Calculated properties

CuNi2TeO6 (space group P1) by r2SCAN+U (remark: without LO-TO splitting) => highest Γ-point phonon frequency 689 cm-1
CuAg2PO4 (space group P1) by r2SCAN meta-GGA (remark: without LO-TO splitting) => highest Γ-point phonon frequency 1035 cm-1
MnTe2S6 (space group C2/m) by r2SCAN+rVV10 (remark: without LO-TO splitting) => highest Γ-point phonon frequency 363 cm-1
WZrO4 (space group I41/amd) by r2SCAN+U (remark: without LO-TO splitting) => highest Γ-point phonon frequency 688 cm-1